Crystal & Space group & Theory & Remark & Formation energy [eV/atom] & experiment \\
\hline
BeCd2Zn5Te8 & R3m & r²SCAN & - & -0.52 & - \\
Hf1 N1 Ta1 & No. 65 & optB86b-vdW & doubtful: it includes the strain energy of another functional's geometry & -1.15 & - \\
Ag1 Cu2 Ta1 & No. 123 & r²SCAN & - & 0.14 & - \\
Ag2 Ga1 O4 Sb1 & No. 164 & r²SCAN & - & -0.91 & - \\
Cu2 La1 O4 Y1 & No. 164 & SevenNet-0 (machine-learned potential) & - & -2.37 & - \\
O4 Si1 Zr1 & No. 119 & PBEsol & - & -3.06 & O4 Si1 Zr1 (zircon, I41/amd): formation enthalpy = -2033.4 kJ/mol \\
NaGaSnO4 & I-4 & MS1 & - & -1.74 & - \\
Mg1 Pb2 Te4 Zn1 & No. 160 & r²SCAN & - & -0.52 & - \\
ordered Mg$_{0.8}$Zn$_{0.2}$O & No. 12 & PBEsol & - & -2.54 & - \\
C2 Mo1 Nb2 Ta1 & No. 156 & WC & doubtful: it includes the strain energy of another functional's geometry & -0.50 & - \\
O6 Sr1 Ta2 & No. 162 & PBEsol & - & -3.06 & - \\
Ba3 O1 S3 Se1 Si1 & No. 160 & MACE-MPA-0 (machine-learned potential) & - & -1.88 & - \\
Ag2 Li1 Nb1 S4 & No. 111 & PBEsol & - & -0.71 & - \\
Cr6 N1 & No. 162 & r2SCAN+rVV10 & - & 0.22 & - \\
C1 N3 Ti4 & No. 47 & HSE06 & - & -1.67 & - \\
Ca1 O6 Sc2 Sn1 & No. 146 & r2SCAN+D3(BJ) & - & -3.18 & - \\
Ga1 Sn1 V4 & No. 123 & SevenNet-l3i5 (machine-learned potential) & - & -0.15 & - \\
Li3Rh6SiGe2 & Immm & LDA & - & -0.74 & - \\
Mg2 Zn1 Zr2 & No. 139 & PBEsol & - & -0.10 & - \\
Sn3GeSe8 & P2/m & r2SCAN+rVV10 & - & -0.36 & - \\
BaSrPt2As2 & P-3m1 & r2SCAN+SOC & - & -1.12 & - \\
BeCdSSe & Pmm2 & r²SCAN & - & -0.83 & - \\
Cl6 K1 Re1 & No. 148 & PBEsol & - & -1.02 & - \\
I2 Pb3 S2 & No. 12 & r2SCAN+SOC & - & -0.67 & - \\